{"formula": "a-InGaZnO4 slab with 6.9 surface OH per nm²", "case": "reaction O-H* + HfCl4 → O-HfCl3* + HCl, 1.16 nm² supercell", "xc": "ωB97M-V//r2SCAN+rVV10", "remark": "not checked against measurements; one patch of a glass that a learned potential made; the slab has a lower form", "reaction energy before product desorption, relative to the separated reactants [eV]": -1.94, "ΔE, separated reactants → separated products [eV]": -1.53, "reaction energy for desorption of the gaseous product [eV]": 0.41}